Compound	System	Theory	Remark	Result
a free-standing (110) film of 8 cation layers cut from polar orthorhombic (Pca21) HfO2	polar axis c, with 3 × (O replaced by NH) on each face per 36 Å² cell	LDA on r²SCAN+rVV10 geometries	not checked against measurements; sensitive to the arrangement of H	magnitude of the difference between its faces' vacuum levels 0.01 eV
freestanding Hf0.5Zr0.5O2 membrane with (001) faces and 6 cation layers, derived from the monoclinic P21/c polymorph	alternating Hf/Zr layers, coverage of 2 HCl per 27 Å² surface cell on each side	LDA on r²SCAN+rVV10 geometries	not checked against measurements; sensitive to the arrangement of H	magnitude of the difference between its faces' vacuum levels 0.15 eV
a free-standing (011) film of 8 cation layers cut from monoclinic (P21/c) ZrO2	with 1 × (O replaced by NH) on each face per 38 Å² cell	HSE06 on r²SCAN+rVV10 geometries	not checked against measurements; sensitive to the arrangement of H	magnitude of the difference between its faces' vacuum levels 0.00 eV; change in ionisation energy from the bare film (from the bulk band edge, mean of both faces) 0.04 eV